{"formula": "BaNiO₃ (barium nickelate)", "sg": "P6₃mc", "xc": "PBEsol+DMFT", "largest long-lived d-shell local moment in the paramagnetic state [μ_B]": 0.009, "largest instantaneous d-shell magnetic moment [μ_B]": 1.181}
{"formula": "CoPt₄Zn", "sg": "P4/mmm", "case": "(110) facet, 7.7 Å slab", "xc": "PBEsol", "work function φ [eV]": 5.31}